Task: estimate the PBEsol result for Hf1 O8 Sn1 Zn4 in P2/m.
Answer: electron effective mass 0.24 mₑ

Q: What does PBEsol give for Zn4Se2STe in Pm (-0.75% biaxial strain in the (010) plane)?
A: The electron effective mass is 0.11 mₑ.

Task: estimate the PBE result for LiZnP in F-43m.
Answer: electron effective mass 0.32 mₑ

Q: What does PBEsol give for SbTaO4 in Cmmm?
A: The electron effective mass is 0.45 mₑ.

Task: estimate the PBEsol result for Ba1 Hf1 O7 Ti2 in Imma (at 12 GPa).
Answer: electron effective mass 0.91 mₑ

Task: estimate the LAK result for Mg3CdZn2O6 in Cm (+2% biaxial strain in the (001) plane, other dimensions held).
Answer: electron effective mass 0.29 mₑ

Task: estimate the LDA result for Al1 La2 Lu1 O6 in C2/m (+1.6% uniaxial strain along [001], other dimensions held).
Answer: electron effective mass 1.12 mₑ

Task: estimate the PBE result for ordered LiTa0.5Nb0.5O3 in R3 (+2.4% shear strain between [0001] and [1-100]) (remark: doubtful).
Answer: electron effective mass 3.21 mₑ

Task: estimate the PW91 result for B3 AlP (+1.5% shear strain between [110] and [001]) (remark: doubtful).
Answer: electron effective mass 0.33 mₑ

Q: What does PBE give for CsCrF3 in C2/m (remark: doubtful)?
A: The electron effective mass is 2.47 mₑ.

Q: What does PBE give for B1 Ga1 N4 Sc2 in P3m1?
A: The electron effective mass is 0.32 mₑ.

Task: estimate the PBE result for Ga1 I3 O9 in P63 (+3.6% biaxial strain in the (0001) plane).
Answer: electron effective mass 1.07 mₑ

Task: estimate the revPBE result for zinc-blende CdTe (+1.2% uniaxial strain along [110]).
Answer: electron effective mass 0.07 mₑ
In experiments on unstrained CdTe (F-43m), the electron mass is 0.11 m_e (density-of-states).

Q: What does PBEsol give for In4Cl3Br in P4/mmm (remark: doubtful)?
A: The electron effective mass is 0.13 mₑ.

Task: estimate the LAK result for MnGeO3 ilmenite (at 15 GPa).
Answer: electron effective mass 0.36 mₑ

Q: What does LDA give for Cs2 N2 Te1 Zn3 in P6/mmm?
A: The electron effective mass is 0.22 mₑ.

Task: estimate the r2SCAN+rVV10 result for ScInSi2O7 in C2 (-1% biaxial strain in the (010) plane).
Answer: electron effective mass 0.53 mₑ

Task: estimate the SCAN result for Lu1 Nb1 O4 in P21.
Answer: electron effective mass 1.97 mₑ

Task: estimate the AM05 result for O4 Si1 Ti1 in P63mc.
Answer: electron effective mass 2.67 mₑ

Task: estimate the PBE+D2 result for In2PI in P-6m2 (at 2 GPa) (remark: doubtful: the gap is so narrow that the bands may be inverted).
Answer: electron effective mass 1.41 mₑ

Task: estimate the r2SCAN result for ordered Sn0.2Si0.8C in P3m1 (-0.75% biaxial strain in the (0001) plane).
Answer: electron effective mass 0.33 mₑ

Q: What does r2SCAN+D3(BJ) give for ordered Mg0.5Zn0.5H2O2 in P2/m?
A: The electron effective mass is 0.39 mₑ.

Q: What does SCAN give for pseudobrookite-type MgTi2O5 (-2% biaxial strain in the (100) plane) (remark: doubtful)?
A: The electron effective mass is 1.88 mₑ.

Q: What does PBE give for O6 Sn1 Sr2 Zr1 in Fm-3m?
A: The electron effective mass is 0.37 mₑ.

Q: What does GFN1-xTB (tight binding) give for ordered Ge0.25Si0.75 in Cm (+1% uniaxial strain along [100])?
A: The electron effective mass is 0.37 mₑ.

Task: estimate the r2SCAN result for La2WO6 in Ccce (remark: doubtful).
Answer: electron effective mass 2.31 mₑ

Task: estimate the TASK result for rutile TiO2 in P42/mnm (at 6 GPa) (remark: doubtful).
Answer: electron effective mass 0.90 mₑ
Experiment gives TiO2 (anatase, I41/amd) at ambient pressure an electron mass of 1 m_e (smallest effective mass, slightly oxygen-deficient).

Task: estimate the revTPSS result for a 2D sheet of ordered W0.5Mo0.5Te2 (+1.2% biaxial strain in its plane).
Answer: electron effective mass 0.39 mₑ

Task: estimate the r2SCAN result for B-Ta2O5 in C2/c (at 2 GPa).
Answer: electron effective mass 1.77 mₑ

Q: What does PBEsol give for Ba3 O2 Se1 in I4/mmm?
A: The electron effective mass is 0.38 mₑ.

Q: What does rev-vdW-DF2 give for F2 H1 P1 in P212121 (remark: doubtful)?
A: The electron effective mass is 0.99 mₑ.

Q: What does PBEsol give for CdSbAlS4 in I-4?
A: The electron effective mass is 0.47 mₑ.